{"compound": "Al2Se5", "space_group": "I4/m, no. 87", "system": "+2% uniaxial strain along [100], other dimensions held", "method": "GW (G0W0@HSE06)", "calculated smallest direct gap [eV]": 2.920}
{"compound": "LiAgP2", "space_group": "C2/m, no. 12", "method": "PET-MAD-S 1.6 (machine-learned potential)", "volume [Å³/atom]": 19.2}